compound & space group & system & theory & remark & surface energy [J/m2] \\
\hline
TaPt3Ni (001) & C2/c, no. 15 & 8.9 Å thick layer & HSE06 & doubtful: it includes the strain energy of another functional's geometry & 2.17 \\
La2Ag2SiSn (11-20) & P3m1, no. 156 & 9.3 Å thick layer & HSE06 & doubtful: it includes the strain energy of another functional's geometry & 1.09 \\
Zr2Ta2WC5 (100) & C2/m, no. 12 & 18.4 Å thick layer & r2SCAN & - & 3.27 \\
UMoC2 & Pnma & (001) surface, 5.5 Å film & PET-OMat-S (machine-learned potential) & - & 2.73 \\
Sn2Se3 (0001) & R-3c, no. 167 & 9.7 Å thick layer & HSE06 & doubtful: it includes the strain energy of another functional's geometry & 0.08 \\
InSnI3 (110) & C2/m, no. 12 & 8.6 Å thick layer & r2SCAN & - & 0.10 \\
Ru4CoAl5 (110) & P4/mmm, no. 123 & 6.3 Å thick layer & PET-OMat-S (machine-learned potential) & - & 2.09 \\
Na2InGaSe4 (100) & I-4, no. 82 & 16.8 Å thick layer & BEEF-vdW & doubtful: it includes the strain energy of another functional's geometry & 0.45 \\
Sc3AsTe3 (010) & P21/m, no. 11 & 3.9 Å thick layer & r2SCAN & - & 0.63 \\
Y5Sn3 (101) & I4/mcm, no. 140 & 13.5 Å thick layer & r2SCAN & - & 0.99 \\
Ti3FeIr2 (101) & P4/mmm, no. 123 & 8.4 Å thick layer & r2SCAN+rVV10 & - & 3.06 \\
La5P4Sb (100) & C2/m, no. 12 & 12.4 Å thick layer & OFR2 & doubtful: it includes the strain energy of another functional's geometry & 1.42 \\
Pd2SnP (100) & Pnma, no. 62 & 13.8 Å thick layer & PET-MAD-S 1.6 (machine-learned potential) & - & 0.86 \\
B8 BaO (11-20) & - & 15.0 Å thick layer & r2SCAN & - & 0.69 \\
Ca2NiWO6 (010) & P21/c, no. 14 & 8.3 Å thick layer & r2SCAN+rVV10 & - & 1.71 \\
Ta2Ru5As (100) & Pbam, no. 55 & 13.5 Å thick layer & r2SCAN & - & 2.71 \\
Ca2PtAu (100) & P21/m, no. 11 & 10.8 Å thick layer & optB88-vdW & doubtful: it includes the strain energy of another functional's geometry & 0.74 \\
HfV3C4 (11-20) & R-3m, no. 166 & 7.5 Å thick layer & BLYP & doubtful: it includes the strain energy of another functional's geometry & 2.45 \\
RhAsP & P21 & (100) surface, 16.2 Å film & HSE06 & doubtful: it includes the strain energy of another functional's geometry & 1.20 \\
NbRh2Al3 (110) & P4/mmm, no. 123 & 10.4 Å thick layer & r2SCAN+SOC & - & 2.04 \\
Y5GeTe4 (001) & I4/m, no. 87 & 12.0 Å thick layer & r2SCAN+rVV10 & - & 0.63 \\
Y3Fe4Ga4 & I-43m & (001) surface, 7.3 Å film & HSE06 & doubtful: it includes the strain energy of another functional's geometry & 1.41 \\
K2AuCoO4 (010) & Amm2, no. 38 & 6.6 Å thick layer & HSE06 & - & 0.22 \\
GaAlAsSb (110) & Pmc21, no. 26 & 14.4 Å thick layer & r2SCAN & - & 0.54 \\
Sc3Ir2Co (010) & Cmmm, no. 65 & 20.1 Å thick layer & PBEsol & - & 2.05 \\
Rh2Cu5 (100) & C2/c, no. 15 & 11.4 Å thick layer & PBEsol & - & 2.02 \\
BaMg2AgZn & I4mm & (100) surface, 6.8 Å film & r2SCAN+SOC & - & 0.69 \\
Y3Si (010) & Pnma, no. 62 & 13.6 Å thick layer & r2SCAN+SOC & doubtful: it includes the strain energy of another functional's geometry & 1.16 \\
MgCd2ZnSe4 (11-20) & P3m1, no. 156 & 6.3 Å thick layer & PBEsol & - & 0.36 \\
ZrHgS2 & C2/c & (100) surface, 9.3 Å film & PBEsol & - & 0.43 \\
Nb5Ru6Pd & Immm & (001) surface, 12.7 Å film & r2SCAN & - & 2.61 \\
stannite Cu2CdSiTe4 & I-42m & (100) surface, 9.1 Å film & LDA & doubtful: it includes the strain energy of another functional's geometry & 0.82 \\